Simulation summary

ReSTe(001) (F-43m), 10.0 Å thick film | DFT (LDA) | E_vac − EF 4.75 eV
CuInAl, slab cut parallel to the (110) plane, thickness of about 9 Å, with substitution of the outermost In by Mg | DFT-PBE | E_vac − EF 3.81 eV
rock-salt TiN (Fm-3m), (110) surface, 10.4 Å film | DFT (LDA) | E_vac − EF 3.14 eV [expt.: TiN (Fm-3m): work function 4.6 eV]
NiTe, slab cut parallel to the (10-10) plane, thickness of about 14 Å, with substitution of the outermost Te by S | DFT-PBEsol | E_vac − EF 5.31 eV
PdPtF6 (R-3), (11-20) surface, 13.2 Å film | DFT-PBE | E_vac − EF 7.94 eV
TaVC2 (R-3m), (11-20) surface, 6.2 Å film | DFT-PBE | E_vac − EF 4.23 eV
FeTe2, slab cut parallel to the (010) plane, thickness ≈ 9 Å | DFT (LDA) | E_vac − EF 4.83 eV
Sc2Ni2Sn(100) (P4/mbm), 7.1 Å thick film | PW91 | E_vac − EF 2.84 eV
L10 CoNi(110), 10.3 Å thick film | DFT-PBEsol | E_vac − EF 4.91 eV
HfMoFe2Sb2(11-20) (R3m), 4.2 Å thick film | RPBE+U (remark: doubtful) | E_vac − EF 3.97 eV
FeRu3 (P63/mmc), (0001) surface, 10.4 Å film | RPBE (remark: doubtful) | E_vac − EF 4.62 eV
VSi2, slab cut parallel to the (0001) plane, thickness of about 8 Å, with substitution of the outermost V by Ta | DFT-PBEsol (remark: doubtful) | E_vac − EF 3.96 eV
AlCu(11-20) (P-6m2), 8.3 Å thick film | DFT (LDA) | E_vac − EF 4.25 eV
SrGa2In2(010) (Imm2), 7.3 Å thick film | DFT-PBE | E_vac − EF 3.79 eV
Ag3Au, slab cut parallel to the (111) plane, thickness of about 9 Å, with substitution of the outermost Au by Al | DFT-PBEsol | E_vac − EF 4.74 eV
TiSe2, Sc substituting for Ti in a sheet, 25% Sc | DFT-PBEsol (remark: doubtful) | E_vac − EF 5.83 eV